* Cd2 Ti5 in C2/m, No. 12: r²SCAN mean distance from the Cd site to its 12 nearest neighbours 2.947 Å
* Al2 Cd5 in C2/c, No. 15: r²SCAN mean distance from the Cd site to its 12 nearest neighbours 3.106 Å